r2SCAN run on MgCd₂V₂O₈ (space group P2₁/c), temperature: 300 finished: r2SCAN BTE 4ph share of heat-carrying phonon scattering at T = 300 K = 24.4 %, MFP below which phonons contribute 50% of κ_lat at 300 K (r²SCAN, BTE) = 1.5 nm